Relaxed structures from a DFT study of N2H4 adsorbed on Rh(111) precovered with 11.9 F per nm²

They can include metastable forms and reference structures, such as a clean host or a free molecule. Learned potentials proposed many of the starting structures, and made any amorphous part.

A slab (F12H4N2Rh64), relaxed in rev-vdW-DF2 with the first 32 atoms held:
82
Lattice="10.7803 0 0 -5.3901 9.336 0 0 0 22.5" pbc="T T F"
Rh 0 1.556 6
Rh 2.695 1.556 6
Rh 5.39 1.556 6
Rh 8.085 1.556 6
Rh -1.347 3.89 6
Rh 1.347 3.89 6
Rh 4.043 3.89 6
Rh 6.738 3.89 6
Rh -2.695 6.224 6
Rh 0 6.224 6
Rh 2.695 6.224 6
Rh 5.39 6.224 6
Rh -4.043 8.558 6
Rh -1.348 8.558 6
Rh 1.348 8.558 6
Rh 4.043 8.558 6
Rh 1.347 0.778 8.2
Rh 4.043 0.778 8.2
Rh 6.738 0.778 8.2
Rh 9.433 0.778 8.2
Rh 0 3.112 8.2
Rh 2.695 3.112 8.2
Rh 5.39 3.112 8.2
Rh 8.085 3.112 8.2
Rh -1.347 5.446 8.2
Rh 1.347 5.446 8.2
Rh 4.043 5.446 8.2
Rh 6.738 5.446 8.2
Rh -2.695 7.78 8.2
Rh 0 7.78 8.2
Rh 2.695 7.78 8.2
Rh 5.39 7.78 8.2
Rh 5.376 4.655 10.346
Rh 1.342 2.316 10.419
Rh 4.05 2.297 10.405
Rh 6.739 2.331 10.411
Rh 9.427 2.32 10.409
Rh -0.016 4.681 10.381
Rh 2.704 4.658 10.371
Rh 8.077 4.678 10.37
Rh -4.039 7 10.375
Rh -1.322 7.01 10.411
Rh 1.364 6.99 10.389
Rh 4.048 6.989 10.373
Rh -2.687 9.31 10.413
Rh 0.022 9.319 10.385
Rh 2.681 9.327 10.376
Rh 5.375 9.316 10.396
Rh 5.433 1.596 12.549
Rh -1.406 3.911 12.528
Rh 1.339 3.916 12.509
Rh 4.035 3.865 12.514
Rh 6.707 3.963 12.546
Rh 2.77 6.183 12.528
Rh 5.414 6.206 12.541
Rh -2.687 6.251 12.52
Rh -4.087 8.536 12.547
Rh -1.378 8.531 12.536
Rh 4.037 8.525 12.522
Rh 0.006 1.6 12.604
Rh 2.642 1.599 12.553
Rh 8.07 1.637 12.58
Rh -0.001 6.144 12.58
Rh 1.399 8.565 12.569
F 3.95 0.73 14.053
F -0.004 7.759 14.064
F 9.504 1.302 14.155
F 1.404 1.875 14.209
F 0.724 4.956 14.177
F 2.708 8.571 14.161
F 6.62 1.657 14.258
F -1.673 3.877 14.45
F 3.998 3.6 14.457
F 3.019 6.103 14.453
F -2.525 6.417 14.458
F -4.336 8.45 14.469
N 6.436 4.502 14.571
N 5.698 5.735 14.561
H 4.737 5.622 14.948
H 5.871 3.756 15.009
H 7.392 4.625 14.961
H 6.252 6.512 14.972

A slab (F12H4N2Rh64), relaxed in rev-vdW-DF2 with the first 32 atoms held:
82
Lattice="10.7803 0 0 -5.3901 9.336 0 0 0 22.5" pbc="T T F"
Rh 0 1.556 6
Rh 2.695 1.556 6
Rh 5.39 1.556 6
Rh 8.085 1.556 6
Rh -1.347 3.89 6
Rh 1.347 3.89 6
Rh 4.043 3.89 6
Rh 6.738 3.89 6
Rh -2.695 6.224 6
Rh 0 6.224 6
Rh 2.695 6.224 6
Rh 5.39 6.224 6
Rh -4.043 8.558 6
Rh -1.348 8.558 6
Rh 1.348 8.558 6
Rh 4.043 8.558 6
Rh 1.347 0.778 8.2
Rh 4.043 0.778 8.2
Rh 6.738 0.778 8.2
Rh 9.433 0.778 8.2
Rh 0 3.112 8.2
Rh 2.695 3.112 8.2
Rh 5.39 3.112 8.2
Rh 8.085 3.112 8.2
Rh -1.347 5.446 8.2
Rh 1.347 5.446 8.2
Rh 4.043 5.446 8.2
Rh 6.738 5.446 8.2
Rh -2.695 7.78 8.2
Rh 0 7.78 8.2
Rh 2.695 7.78 8.2
Rh 5.39 7.78 8.2
Rh 5.377 4.655 10.346
Rh 1.343 2.316 10.419
Rh 4.05 2.297 10.405
Rh 6.74 2.331 10.411
Rh 9.427 2.32 10.409
Rh -0.016 4.68 10.381
Rh 2.704 4.658 10.371
Rh 8.078 4.678 10.37
Rh -4.038 7 10.375
Rh -1.321 7.01 10.411
Rh 1.365 6.99 10.389
Rh 4.048 6.989 10.373
Rh -2.686 9.31 10.412
Rh 0.022 9.319 10.385
Rh 2.681 9.327 10.376
Rh 5.376 9.316 10.395
Rh 5.434 1.596 12.549
Rh -1.406 3.911 12.528
Rh 1.34 3.916 12.509
Rh 4.036 3.865 12.515
Rh 6.707 3.964 12.548
Rh 2.771 6.184 12.528
Rh 5.415 6.207 12.54
Rh -2.686 6.251 12.519
Rh -4.085 8.537 12.546
Rh -1.378 8.53 12.536
Rh 4.038 8.526 12.522
Rh 0.007 1.6 12.603
Rh 2.643 1.599 12.552
Rh 8.071 1.638 12.58
Rh 0 6.144 12.58
Rh 1.399 8.565 12.569
F 3.953 0.73 14.053
F -0.001 7.757 14.064
F 9.507 1.302 14.156
F 1.407 1.877 14.209
F 0.726 4.956 14.177
F 2.708 8.574 14.161
F 6.62 1.658 14.258
F 3.999 3.6 14.458
F -1.672 3.878 14.45
F 3.021 6.106 14.454
F -2.523 6.418 14.457
F -4.335 8.453 14.468
N 6.433 4.506 14.572
N 5.7 5.742 14.56
H 4.738 5.634 14.947
H 5.861 3.763 15.008
H 7.388 4.624 14.964
H 6.258 6.518 14.969

A slab (F12H4N2Rh64), relaxed in rev-vdW-DF2 with the first 32 atoms held:
82
Lattice="10.7803 0 0 -5.3901 9.336 0 0 0 22.5" pbc="T T F"
Rh 0 1.556 6
Rh 2.695 1.556 6
Rh 5.39 1.556 6
Rh 8.085 1.556 6
Rh -1.347 3.89 6
Rh 1.347 3.89 6
Rh 4.043 3.89 6
Rh 6.738 3.89 6
Rh -2.695 6.224 6
Rh 0 6.224 6
Rh 2.695 6.224 6
Rh 5.39 6.224 6
Rh -4.043 8.558 6
Rh -1.348 8.558 6
Rh 1.348 8.558 6
Rh 4.043 8.558 6
Rh 1.347 0.778 8.2
Rh 4.043 0.778 8.2
Rh 6.738 0.778 8.2
Rh 9.433 0.778 8.2
Rh 0 3.112 8.2
Rh 2.695 3.112 8.2
Rh 5.39 3.112 8.2
Rh 8.085 3.112 8.2
Rh -1.347 5.446 8.2
Rh 1.347 5.446 8.2
Rh 4.043 5.446 8.2
Rh 6.738 5.446 8.2
Rh -2.695 7.78 8.2
Rh 0 7.78 8.2
Rh 2.695 7.78 8.2
Rh 5.39 7.78 8.2
Rh 5.372 4.667 10.348
Rh 8.088 0.003 10.359
Rh 1.349 2.334 10.425
Rh 4.046 2.312 10.405
Rh 6.734 2.338 10.404
Rh 9.435 2.322 10.402
Rh -0.015 4.692 10.393
Rh 2.697 4.684 10.375
Rh 8.081 4.673 10.374
Rh -4.029 7.004 10.378
Rh -1.325 7.011 10.42
Rh 1.359 7.005 10.4
Rh 4.051 7.014 10.389
Rh -5.373 9.33 10.364
Rh -2.668 9.32 10.423
Rh 0.013 9.331 10.389
Rh -1.396 3.875 12.527
Rh 1.332 3.924 12.506
Rh 4.016 3.886 12.512
Rh 6.697 3.964 12.548
Rh -2.699 6.223 12.524
Rh 2.765 6.239 12.54
Rh 5.408 6.214 12.536
Rh -4.056 8.532 12.538
Rh 4.065 8.535 12.51
Rh 1.414 8.561 12.508
Rh 0.011 1.58 12.571
Rh 2.648 1.605 12.562
Rh 5.433 1.608 12.56
Rh 8.046 1.603 12.553
Rh -1.343 8.506 12.576
Rh -0.006 6.183 12.656
F 9.492 0.675 14.066
F 3.99 0.78 14.051
F 6.657 1.821 14.242
F 1.347 1.867 14.201
F 0.775 4.963 14.192
F -0.529 7.489 14.184
F -1.643 3.657 14.435
F 1.732 8.648 14.375
F 3.886 3.679 14.458
F -2.633 6.24 14.472
F 3.043 6.359 14.46
F -4.243 8.437 14.46
N 6.353 4.482 14.574
N 5.649 5.733 14.559
H 4.684 5.651 14.945
H 5.759 3.747 14.991
H 7.293 4.592 14.996
H 6.226 6.491 14.971
